Computed values

We ran SCAN+rVV10 on the tetragonal TaIr4Al5 (101) surface (P4/mmm, no. 123) (8.7 Å thick film) (remark: doubtful: it includes the strain energy of another functional's geometry) and found that its E_surf is 3.30 J m-2.
When a Zr-for-Sc substitution (Zr_Sc) (next to 1 Cu and 7 Pd) in trigonal Sc3Pd2Cu (P-3m1, no. 164) (1 out of 18) is calculated with HSE, the mean density of states in a window of roughly ±0.4 eV centred on EF is 0.540 states/eV per atom.